* amorphous multicomponent oxide with In, Ga and Zn cations in a mole ratio of 1:4:1, O atom (bonded to 3 Ga and 1 Zn; 3.77 Å from the defect) at an O vacancy holding two H (charge +2; as one H on metal and a hydroxyl; the missing O was bonded to 2 Ga and 1 Zn; nearest metals Ga at 1.8 Å, Ga at 1.9 Å, Zn at 2.6 Å, Ga at 2.9 Å and Ga at 3.7 Å): r²SCAN (remark: not checked against measurements; a learned potential made the glass; without the cell's charged background, about 0.2 eV higher per unit of positive charge; with the core hole its sign may differ) O 1s BE shift (initial state only) vs. mean O BE of the defect-free film 0.25 eV, initial-state O 1s core-level binding energy shift relative to the same atom in the defect-free structure 0.12 eV
* bare θ-TaN(0001), Ta termination, ordered monolayer of the carboxylic acid C9H18O2 (R-COOH → RCOO* + ½ H2, R = octyl), 4.48 molecules per nm², 1 per cell: BEEF-vdW on rev-vdW-DF2 geometries (remark: this kind of calculation missed its lab check; such changes were mostly too negative; a carboxylate has bent over, and binds through its carbon too) work function change upon coating -2.26 eV
* Ge dangling bond backed by two O and one Ge near the GeO2/Ge(001) interface (model 2), 1.1 Å into the amorphous GeO2 from interface 1, total charge 0, reaction: Ge-H → H in one of that atom's back bonds: RPBE (remark: one path at one site in one model; the bonds that change differ from those named; not checked against measurements) activation energy of the forward reaction 1.36 eV, energy of the transition state relative to the final state 0.72 eV, reaction energy 0.64 eV
* otherwise hydrogen-covered (11-20) face of 4H-SiC, reaction Si2H6(g) → SiH3* + SiH3* (dissociative adsorption; SiH3 goes to the Si atom and SiH3 to the C atom) at two bonded surface atoms (bare Si and bare C), 1.07 nm² cell: r2SCAN+rVV10 outward dipole of the supercell after the reaction and removal of any gaseous by-product, minus that of the pre-reaction surface -0.09 e Å
* amorphous multicomponent oxide with In, Ga and Zn cations in a mole ratio of 2:1:2, Zn atom (neighbours O at 1.98, 2.00 and 2.02 Å; H at 1.65 Å; nearest metal Ga at 2.94 Å; 1.65 Å from the defect) at an O vacancy holding one H (charge +1; as H on metal; the missing O was bonded to 1 Ga and 3 Zn; nearest metals Zn at 2.0 Å, Zn at 2.2 Å, Ga at 2.3 Å, Zn at 2.7 Å and Zn at 3.3 Å): HSE06 on r2SCAN geometries (remark: such values missed their lab check; a learned potential made the glass) ⁶⁷Zn quadrupole coupling C_Q (eQV_zz/h) -19.1 MHz, electric field gradient asymmetry parameter 0.17
* threefold-coordinated Si atom bonded to two N and one O, close to the Si2N2O/Si(001) interface, 3.4 Å into the amorphous Si2N2O from interface 2, total charge 0, reaction: Si• + HF → Si-F + H: RPBE (remark: one path at one site in one model; the released atom ends up bonded, not free; an end point may not be fully relaxed; the reactants have a lower arrangement; not checked against measurements) reaction energy -0.95 eV
* Si–F bond scission via acid hydrolysis with H3O⁺(aq) in the post-halogen-etch silicon model cluster Si(SiH3)3–F, 4 further explicit waters, etchant at 1 mol/L, associative path: r2SCAN-D4/SMD//B3LYP-D4 (remark: this method missed its lab check; no saddle was found, so a constrained structure stands in for it; probably too high, as the hydronium must stay beside the bond) activation free energy from the separated reactants to the first transition state (Si–O bond formation) at 25 °C 77.3 kJ mol⁻¹
* surface dissociation step CH3C(O)CHCCH2* + * → CH2CCHC(CH2)O* + H* on Al/Ru-terminated RuAl(110): harmonic transition-state theory on optB88-vdW//rev-vdW-DF2 (remark: the same calculation in rev-vdW-DF2 missed its lab check on barriers) log10(k1/s⁻¹), forward step, T = 200 °C 7.3, log10(k1/s⁻¹), forward step, T = 300 °C 8.2, log10(k1/s⁻¹), forward step, T = 400 °C 8.8, log10 of the reverse rate coefficient in s⁻¹ per surface site at 300 °C, for unit coverages of the reacting species 7.6, reactive sticking coefficient at 300 °C (log10) 0.0
* lone Ti adatom on 3% biaxially compressed Cu(111): r2SCAN+rVV10 shortest adatom–Cu bond length at the global-minimum site 2.44 Å, height above the topmost atom of the clean surface at the most stable adsorption site 1.94 Å, net atomic charge from Bader analysis at the most stable site 1.00 e, adatom spin moment magnitude (Hirshfeld) at the preferred adsorption site 1.93 μB
* rutile SnO2 [P42/mnm], Ga on Sn's site next to Ta on Sn's site, charge +1, spin 1/2, about Cs symmetry, nucleus: Sn with 6 O at 2.06 to 2.07 Å, 4.66 Å from the atom with the most spin: HSE06 (remark: the isotropic part lacks core polarization) principal ¹¹⁹Sn hyperfine coupling constant of smallest magnitude 13.1 MHz, intermediate-magnitude principal value of the ¹¹⁹Sn hyperfine tensor 13.2 MHz, tin-119 hyperfine tensor eigenvalue with the largest absolute value 14.3 MHz
* diffusion of subsurface B toward the W(100) surface, 1.2 B atoms/nm², from its most stable site up to 2.15 Å deep to that on the surface: RPBE on rescaled rev-vdW-DF2 geometries (remark: not checked against measurements; a host atom moved far off its site; the saddle leads to a state with a displaced host atom) ZPE-uncorrected overall barrier 0.72 eV
* gaseous PH2(NCO), name: (isocyanato)phosphine: G0W0@ωB97X-D3(BJ)//ωB97X-D3(BJ) EB of occupied level 1 (numbered from the HOMO, degenerate levels grouped) 10.1 eV, EB of occupied level 2 (numbered from the HOMO, degenerate levels grouped) 11.4 eV, EB of occupied level 3 (numbered from the HOMO, degenerate levels grouped) 13.0 eV, EB of occupied level 4 (numbered from the HOMO, degenerate levels grouped) 14.5 eV, EB of occupied level 5 (numbered from the HOMO, degenerate levels grouped) 16.1 eV, EB of occupied level 6 (numbered from the HOMO, degenerate levels grouped) 16.3 eV
* β-Si3N4(0001) surface with 6.0 NH2 and 6.0 NH groups per nm², O atom (in C3NiO3; bonded to C; one of 3 alike) of the adsorbed product of the step Ni(CO)4 → Ni(CO)3* + CO, coverage 0.67 per nm²: PBEsol ΔSCF on r2SCAN+rVV10 geometries (remark: not checked against measurements; the product may have lower forms; less sure, as electrons probably drifted into a level that the hole pulls down) O 1s binding energy shift relative to O bonded to C in gas-phase Ni(CO)4 -2.77 eV
* amorphous indium zinc oxide with an atomic In:Zn ratio of 1:3, O atom (neighbours Zn at 1.81 Å (which has 3 O), Zn at 1.88 Å (4 O), Zn at 2.06 Å (4 O), Zn at 2.07 Å (4 O); 2.76 Å from the defect) at an O vacancy (charge +2; the missing O was bonded to 1 In and 3 Zn; nearest metals Zn at 2.4 Å, In at 2.4 Å, Zn at 2.5 Å, Zn at 2.7 Å and Zn at 2.9 Å), 1 eV broadening, energy scale calibrated to ZnO's measured peak: LAK with a full core hole on r2SCAN geometries (remark: such values missed their lab check; a learned potential made the glass) O K-edge absorption onset at a cross section of 0.25 Mb 531.41 eV, centre of gravity of the oxygen K-edge X-ray absorption spectrum over 528–548 eV 538.57 eV, energy of the sole O K-edge XANES peak 536.1 eV
* single Mn adatom on bare CoSi2(111), ending in a Si-Co-Si trilayer: r2SCAN+rVV10 (remark: this method missed its lab check on metal adatoms) adatom adsorption energy, E_ads = E(slab+atom) − E(slab) − E(atom) -4.554 eV
* monoclinic HfO2, space group P21/c, with Si on 6.25% and Ti on 6.25% of cation sites, stress-free, one quasi-random Hf28Si2Ti2O64 cell: HSE06 on r2SCAN+rVV10 geometries (remark: not checked against measurements; a more distorted form of the stress-free monoclinic phase is lower) computed band gap (counting any defect levels) 4.70 eV
* Al1 N1, Os(Al), net spin 2 μB at charge -1 and 3 μB at charge -2: HISS (remark: such barriers missed their lab check, and real ones can be far lower) classical barrier for electron capture at charge state -1 (configuration-coordinate diagram) 0.00 eV
* luzonite Ga3AlAs4 [P-43m], vanadium (V, which isn't a vacancy) on Al's site, an ordered alloy: DD-RSH-CAM (remark: this method missed its lab check on levels) zero-phonon line for hole capture in charge state -1 1.25 eV, lattice relaxation energy for hole capture by the -1 charge state 0.21 eV, mean phonon energy Eph for capture of a hole by the -1 charge state 23 meV, Huang–Rhys factor (lower bound) for hole capture in the -1 charge state 9.2, ΔEb (classical, nonradiative hole capture, q = -1) 1.29 eV, emission maximum assuming radiative hole capture by a center of charge -1 1.04 eV
* amorphous multicomponent oxide with In, Ga and Zn cations in a mole ratio of 3:1:2, nearest metal to an H on metal at an O vacancy holding two H (charge +2): HSE06 on r2SCAN geometries (remark: such values missed their lab check, which had only other elements; a learned potential made the glass; some sites include a lasting rearrangement of the glass) unsigned ¹¹⁵In QCC (C_Q), avg. of 4 In sites 187 MHz, ¹¹⁵In nuclear quadrupole coupling constant C_Q (absolute value, minimum over 4 indium sites) 163 MHz, ¹¹⁵In C_Q magnitude (max. of 4 In sites) 222 MHz, 1σ dispersion in the magnitude of C_Q (e²qQ/h) for ¹¹⁵In over 4 indium sites 27 MHz
* added Sb atom in a-SiBCN (8% H), mean over cells' lowest sites: r²SCAN (remark: not checked against measurements; the glass is a bond-switching model; the guest binds to a flaw of the glass in some cells; inside a band) (3+/4+) CTL above the VBM -1.37 eV
* the gas-phase protolysis YCp3 + CH3OH → Y(CH3O)Cp2 + CpH: PW6B95-D3(BJ)//ωB97X-D3(BJ) (remark: the same calculation in ωB97M-V missed its lab check on activation energies; the saddle lies below the separated products) ΔH‡ (298 K, singlet path, vs. separated reactants) 12.3 kJ mol⁻¹
* amorphous indium gallium oxide with an atomic In:Ga ratio of 1:2, O atom (bonded to 1 In and 2 Ga; 1.80 Å from the defect) at interstitial H (charge +1; as a hydroxyl; nearest metals Ga at 2.4 Å, Ga at 2.5 Å, In at 2.5 Å, Ga at 2.6 Å and In at 2.8 Å): r²SCAN (remark: such values missed their lab check; a learned potential made the glass; the sign means little, as η is near 1) nuclear quadrupole coupling constant C_Q of ¹⁷O 3.78 MHz, electric field gradient asymmetry parameter 0.90
* MgZn7Se8 [F-43m], Al on Mg's site, an ordered alloy, in the growth that favours it most, with chemical potentials relative to the elements of -0.07 eV for Al and -1.24 eV for Mg: r2SCAN with HSE06 band edges + a hydrogenic model with r2SCAN's band mass (remark: not checked against measurements) formation energy in the 0 charge state with the Fermi level at the valence band maximum 0.65 eV
* polar orthorhombic (Pca21) HfO2 with Sc on 6.25% of the cation sites and compensating vacancies on 1.56% of the O sites, clamped to the polar phase's (001) plane at 0% biaxial strain, in its own lowest orientation, one quasi-random Hf30Sc2O63 cell: r2SCAN+rVV10 ECN of Sc 6.2, mean Sc bond length 2.136 Å, ECN of Hf 6.7, mean Hf bond length 2.128 Å, ECN of O 3.4, mean O bond length 2.128 Å
* hexagonal Ti [#194], free-standing wire, 1.02 nm across and running along [10-10],, 24 atoms per repeat, 300 K, current along the wire: RPBE on rescaled r2SCAN geometries (remark: not checked against measurements) ballistic Landauer conductance at μ − EF = -0.2 eV 4.84 G₀, ballistic Landauer conductance at μ − EF = -0.1 eV 4.59 G₀, ballistic Landauer conductance at μ − EF = +0.1 eV 3.72 G₀, ballistic Landauer conductance at μ − EF = +0.2 eV 3.54 G₀
* diffusion of the pair of substitutional Cu and a vacancy on Ti sites along the Σ3 (112)[1-10] symmetric tilt grain boundary in rock-salt TiN: r²SCAN (remark: not checked against measurements) migration energy barrier in the [1-10] direction 2.96 eV, migration energy barrier in the [11-1] direction 4.08 eV, lowest activation energy for migration along the boundary minus that in the bulk 0.05 eV, migration barrier in the easiest direction minus the bulk's, plus the segregation energy -1.69 eV
* ZnSnO3 glass, reaction Zn-O + HCl → Zn-Cl + H-O of one molecule with one Zn-O bond, at one 2.1 Å bond picked as typical, with the attacked Zn bonded to 6 O, and the leaving O to 3 Zn and 1 Sn at angles of 89°, 107° and 148° to the bond: rev-vdW-DF2 on r2SCAN+rVV10 geometries (remark: the same calculation in r2SCAN+rVV10 missed its lab check on reaction energies; a learned potential made the glass; other bonds change too; the search is unsure in glasses with a metal; the molecule falls apart with no barrier; the energy may include a settling of the glass) E(product) − E(empty glass) − E(free molecule) 1.30 eV
* Ru diffusion in the Rh bulk: r²SCAN (remark: this method missed its lab check; not relaxed in its magnetic state) Em of the substitutional Ru–Rh vacancy pair 2.12 eV
* hafnon (HfSiO4), Ni(Hf), charge -2, spin 1, about C2v symmetry, nucleus: Ni with 6 O at 2.07 to 2.20 Å, part of the defect and with the most spin: r2SCAN on HSE06 geometries (remark: transition-metal guests' couplings missed their lab check; much of the isotropic part may be the PAW potential's error; the orbital term is left out, and may be large) A_iso(⁶¹Ni) 61.4 MHz
* wurtzite AlN alloyed with Mg and Zr at 8.33% and 8.33% of the cation sites, respectively, (0001) film at -1% biaxial strain, one quasi-random Al40Mg4Zr4N48 cell, uniform polarization reversal through the layered hexagonal structure: r2SCAN+rVV10 (remark: not checked against measurements) ferroelectric switching energy barrier 396.0 meV per formula unit, energy of the switched state relative to the initial state, with the dopant sites unchanged 4.6 meV per formula unit, c-axis spontaneous polarization, half the polarization change on switching 129.2 μC/cm²
* orthorhombic Ir1 Si1 [#62], free-standing (101) nanofilm (thickness 0.83 nm), 12 atomic layers, both faces Ir-terminated and cut 0.21 Å above the next Si layer: PBEsol on rescaled r2SCAN geometries (remark: functionals differ widely on its moments) electronic density of states at the Fermi energy, N(EF) 0.543 states/(eV atom)
* zinc-blende AlP [F-43m], interstitial Au: HSE06 Au–P nearest-neighbour bond length for charge +1 2.40 Å, Au–Al nearest-neighbour bond length for charge 0 2.44 Å, Au–Al nearest-neighbour bond length for charge -1 2.42 Å